DFT results

crystal; space group; system; functional; remark; result
Hf4Pt4InSn3; P-43m; -; DFT (r2SCAN); -; "shear modulus 56 GPa; Young's modulus 150 GPa"
Cd30SnSe24S8; P-43m; -; r2SCAN+rVV10; -; volume 27.7 Å³/atom
Rb5Ti4O6F9; Cm; start: r²SCAN; GW (G0W0@r2SCAN); -; calculated band gap 4.80 eV
La5Ni2PtGa2Si3BrF; R3m; -; r2SCAN+rVV10; -; "energy above competing phases 55 meV/atom; states at Fermi level 0.52 per eV per atom"
Ac3GeS2; Pmma; (100) surface; DFT (r2SCAN); -; work function 2.44 eV
MnRu3 (10-13) surface; P63/mmc; -; DFT (r2SCAN); -; surface energy 2.73 J/m2
Ba5Nb2O9(O2); C2/c; -; DD-RSH-CAM with spin-orbit coupling; -; calculated band gap 5.63 eV
CsHf2N3; R-3m; -; DFT (r2SCAN); -; formation energy -1.42 eV/atom
Ag3SbO4; P2/c; -; DFT (r2SCAN); -; formation energy -0.77 eV/atom
Ra4BaO5; R-3m; -; r2SCAN+rVV10; -; net magnetic moment 0.00 μB/atom
Hf3Ti3In2B; P-62m; -; DFT (PBEsol); -; "density 9.35 g/cm³; energy above competing phases 86 meV/atom; states at Fermi level 0.92 per eV per atom"
LaTh; P4/mmm; (100) surface; DFT (r2SCAN); -; work function 3.07 eV
Cs2PbC14Bi6; P-6; -; r2SCAN+rVV10; -; formation energy -0.05 eV/atom
KTa3InSb4; P6/mmm; -; DFT (r2SCAN); -; volume 29.8 Å³/atom
Ba2AcAlO5 (111) surface; I4/mcm; -; DFT (r2SCAN); perhaps lowered by a distortion; surface energy 0.72 J/m2
Sr6O5(O2); P4/nmm; -; DFT (r2SCAN); -; net magnetic moment 0.00 μB/atom
Mg12Be12Al3Si22P47; P1; -; LAK; -; "density 2.30 g/cm³; energy above competing phases 88 meV/atom"
Li3Cu3MgTe4; R3m; -; r2SCAN+rVV10; -; "shear modulus 31 GPa; Young's modulus 78 GPa"
Y4N2SF2; R-3m; -; DFT (r2SCAN); -; volume 15.6 Å³/atom
TlTa7Mo2N10; P-6m2; -; r2SCAN+rVV10; -; calculated band gap 0.00 eV
HgGaO2; C2/m; -; DFT (r2SCAN); -; volume 14.0 Å³/atom
TiMoTe4; C2/m; -; r2SCAN+D4; -; net magnetic moment 0.00 μB/atom
Sr3Cd3Si4O14; P1; -; DFT (r2SCAN); -; formation energy -2.72 eV/atom
Nb3GaSi5 (001) surface; Cmcm; -; DFT (r2SCAN); -; surface energy 1.44 J/m2
Mn3V3O8; P-1; -; DFT (r2SCAN); -; "shear modulus 53 GPa; Young's modulus 145 GPa"
Ba2Bi2O5; P-3; -; DFT (r2SCAN); -; "density 4.80 g/cm³; energy above competing phases 73 meV/atom; cohesive energy 4.56 eV/atom"
o'-phosphorus pentoxide (100) surface; -; -; DFT (r2SCAN); -; ionization energy 9.94 eV
Hf2Co3Ni; R-3m; -; DFT (r2SCAN); -; "shear modulus 78 GPa; Young's modulus 203 GPa"
LiZr2O3; P63/mcm; -; DFT (r2SCAN); -; volume 10.9 Å³/atom
Mg7Cd5O12; P-3m1; gap: HSE06, wavelength: 589, thickness: 500; r2SCAN with independent particles and HSE06's gap, where absorption reaches 1 per μm; 0.92 eV above the gap; photon energy at which absorption reaches 1 per μm 2.49 eV
NbMo2Ga2B4; Immm; neutral Ga vacancy (V(Ga)), gallium chemical potential at its upper limit; DFT (r2SCAN); -; formation energy 0.34 eV
Ba3SiO; R-3c; (10-14) surface; r2SCAN+rVV10; -; surface energy 0.59 J/m2